Computed values

SevenNet-0 (machine-learned potential) run on gallium(II) selenide, two-dimensional structure finished: mean in-plane stiffness (2D Young's modulus) = 51.81 N/m
SevenNet-0 (machine-learned potential) run on cadmium selenide, two-dimensional structure finished: mean in-plane stiffness (2D Young's modulus) = 59.32 N/m
PBEsol run on gallium(II) sulfide, two-dimensional structure finished: mean in-plane stiffness (2D Young's modulus) = 81.58 N/m
PBEsol run on ordered In0.5Ga0.5Te, two-dimensional structure finished: mean in-plane stiffness (2D Young's modulus) = 49.04 N/m
PET-OMAD-S (machine-learned potential) run on ordered WS1.5Se0.5, two-dimensional structure finished: mean in-plane stiffness (2D Young's modulus) = 130.1 N/m
PET-OMAD-S (machine-learned potential) run on GeBi2S4, sheet finished: mean in-plane stiffness (2D Young's modulus) = 64.28 N/m
LDA run on GaGeTe, sheet finished: mean in-plane stiffness (2D Young's modulus) = 105.5 N/m
PBEsol run on tin(II) sulfide, two-dimensional structure finished: mean in-plane stiffness (2D Young's modulus) = 49.92 N/m